| formula | space group | case | theory | strain energy E$_s$ [meV/atom] | axial stress under uniaxial loading (tensile positive) [GPa] |
|---|---|---|---|---|---|
| Al$_5$GaP$_3$Sb$_3$ | Cm, monoclinic | -1% uniaxial strain along [010] | PET-OMat-S (machine-learned potential) | 0.621 | -0.798 |